Calculated properties

GGA-PBE gives Al₆As₆GaSb (Imm2, no. 44) a volume of 24.5 Å³ per atom.
GGA-PBE gives lithium zinc fluoride (LiZnF₃) (Cmcm, no. 63) (at 16 gigapascals) a volume of 9.1 Å³ per atom.
LDA gives Ba4BiSb (I4mm) (-1.6% biaxial strain in the (001) plane) a volume of 39.2 Å³ per atom.
SevenNet-l3i5 (machine-learned potential) predicts that niobium tungsten oxide (NbWO₅) (Amm2, no. 38) has a volume of 14.4 Å³ per atom.